PBEsol on HSE06 geometries gives C at an interstitial site neighboring H at an interstitial site (C_i–H_i) in diamond cubic Si (space group Fd-3m) (charge 0, spin 1/2, about C1 symmetry, nucleus: Si with 4 Si at 2.36 to 2.43 Å, 5.69 Å from the atom with the most spin) (remark: the isotropic part lacks core polarization) an isotropic ²⁹Si hyperfine coupling a of -64.1 MHz and an axial ²⁹Si hyperfine coupling b (A∥ = a + 2b) of -4.18 MHz.
HSE gives a vacancy of C next to interstitial H in 3C-SiC (space group F-43m) (3C polytype, charge 0, spin 1/2, about C2v symmetry, nucleus: Si with 4 C at 1.89 Å, 3.01 Å from the atom with the most spin, mean of 2 alike) (remark: the isotropic part lacks core polarization) an isotropic ²⁹Si hyperfine coupling a of -21.5 MHz and an axial ²⁹Si hyperfine coupling b (A∥ = a + 2b) of -2.19 MHz.
r2SCAN on HSE06 geometries predicts that C replacing Si (C_Si) in β-Si3N4 (charge -3, spin 1/2, about C1 symmetry, nucleus: Si with 4 N at 1.71 to 2.13 Å and 1 C at 1.94 Å, 1.94 Å from the atom with the most spin) (remark: this charge is never the stable one; the isotropic part lacks core polarization) has an isotropic ²⁹Si hyperfine coupling a of 31.9 MHz and an axial ²⁹Si hyperfine coupling b (A∥ = a + 2b) of 1.94 MHz.
r2SCAN on HSE06 geometries gives Tc on Si's site in alpha-quartz SiO2 (space group P3221) (charge +2, spin 1/2, about C2 symmetry, nucleus: Si with 4 O at 1.58 to 1.74 Å, 3.28 Å from the atom with the most spin, mean of 2 alike) (remark: the isotropic part lacks core polarization) an isotropic ²⁹Si hyperfine coupling a of -3.36 MHz and an axial ²⁹Si hyperfine coupling b (A∥ = a + 2b) of -0.92 MHz.
HSE predicts that Fe at an interstitial site (Fe_i) in zinc-blende SiGe (an ordered alloy, charge 0, spin 1, about Td symmetry, nucleus: Si with 4 Ge at 2.40 Å, 9.9 Å from the atom with the most spin, mean of 12 alike) (remark: the isotropic part lacks core polarization) has an isotropic ²⁹Si hyperfine coupling a of 0.97 MHz and an axial ²⁹Si hyperfine coupling b (A∥ = a + 2b) of 0.06 MHz.
r2SCAN on HSE06 geometries predicts that Al on Si's site next to a vacancy of N in Si2N2O (space group Cmc21) (charge +1, spin 1/2, about C1 symmetry, nucleus: Si with 1 O at 1.59 Å and 2 N at 1.69 Å, 3.12 Å from the atom with the most spin) (remark: this charge is never the stable one; not fully relaxed; the isotropic part lacks core polarization) has an isotropic ²⁹Si hyperfine coupling a of -162 MHz and an axial ²⁹Si hyperfine coupling b (A∥ = a + 2b) of -19.6 MHz.